{"compound": "CoNiAg2Al6", "space_group": "Amm2", "method": "hybrid DFT (HSE06)", "remark": "doubtful: it includes the strain energy of another functional's geometry", "energy of formation [eV per atom]": -0.12}
{"compound": "Zr2N2Te", "space_group": "Immm", "method": "DFT (LDA)", "energy of formation [eV per atom]": -1.66}
{"compound": "Mg2Zn3Se2O3", "space_group": "P1", "method": "hybrid DFT (HSE06)", "energy of formation [eV per atom]": -1.52}
{"compound": "CrZn3Se4", "space_group": "P-43m", "system": "spins ferromagnetic", "method": "r²SCAN-L", "remark": "doubtful: it includes the strain energy of another functional's geometry", "energy of formation [eV per atom]": -0.53}
{"compound": "Hg2Cd2S3Se", "space_group": "P4/mmm", "method": "DFT (r2SCAN)", "remark": "doubtful", "energy of formation [eV per atom]": -0.37}
{"compound": "Y2WMoSi2C", "space_group": "Cm", "method": "DFT (LDA)", "remark": "doubtful: it includes the strain energy of another functional's geometry", "energy of formation [eV per atom]": -0.64}
{"compound": "KInF3", "space_group": "R3", "method": "PET-MAD-S 1.6+D3(BJ) (machine-learned potential)", "energy of formation [eV per atom]": -2.74}
{"compound": "Na2TiWN4", "space_group": "I-4", "method": "r²SCAN+SOC", "energy of formation [eV per atom]": -0.95}
{"compound": "C14H12N2S4", "space_group": "P-1", "method": "rVV10", "energy of formation [eV per atom]": -0.05}
{"compound": "IrCu4Ag4", "space_group": "I4/mmm", "method": "rev-vdW-DF2", "remark": "doubtful: it includes the strain energy of another functional's geometry", "energy of formation [eV per atom]": 0.23}
{"compound": "AuCu2Sn3", "space_group": "P6_3/mmc", "method": "hybrid DFT (HSE06)", "remark": "doubtful: it includes the strain energy of another functional's geometry", "energy of formation [eV per atom]": -0.07}
{"compound": "Mg3ZnSe2Te2", "space_group": "Pmm2", "method": "PET-OMAD-S (machine-learned potential)", "energy of formation [eV per atom]": -0.87}
{"compound": "Pt5Ag", "space_group": "P-62m", "method": "optB88-vdW", "energy of formation [eV per atom]": 0.08}
{"compound": "GeTi4C4Sn", "space_group": "I-4", "method": "WC", "remark": "doubtful: it includes the strain energy of another functional's geometry", "energy of formation [eV per atom]": 0.14}
{"compound": "InB2P2Sb", "space_group": "P3m1", "method": "RPA@r²SCAN", "energy of formation [eV per atom]": 0.15}
{"compound": "Ag2HgSiSTe3", "space_group": "Cm", "method": "MS-PBEl", "energy of formation [eV per atom]": -0.16}